RuSi (#221), Re interstitial migration; r2SCAN meta-GGA (remark: not checked against measurements); E_m (3D): 1.41 eV; dissolution energy of Re at the rate-limiting saddle point (reference: bulk rhenium): 9.20 eV; E_int − E_min, with E_int for the true interstitial and E_min for the lowest-energy form, on a host site: 0.93 eV; migration barrier for purely interstitial diffusion, without occupying a host lattice site: 0.48 eV
(0001) surface of β-Si3N4 covered by 6.0 NH2 and 6.0 NH per nm², reaction N-Si(SiCl3)Cl2* + N2H4 → N-Si(SiCl3)Cl(NHNH2)* + HCl (co-reactant's ligand exchange; following N-H* + Si2Cl6 → N-Si(SiCl3)Cl2* + HCl; the grafted Si is bonded to one NH of the surface; SiCl3 = trichlorosilyl), 1.50 nm² cell; r²SCAN+rVV10; Si–N distance for the bond formed in the reaction, in the product: 1.70 Å